Calculated properties

According to HISS, S substituting for N (site 1 of 3) in ZrTi7N8 in Cmmm (1 in 16) has a D(E) averaged from about 0.4 eV below to about 0.4 eV above EF of 0.309 states/eV per atom.